Simulation summary

compound & space group & method & result \\
\hline
Ti$_{3}$S$_{3}$Se$_{2}$Te & #156 & rVV10+SOC & DOS within ~0.2 eV of E$_{F}$ 0.715 states/eV per atom \\
BeCdSSe & #25 & PBEsol & formation energy from the elements -0.68 eV/atom \\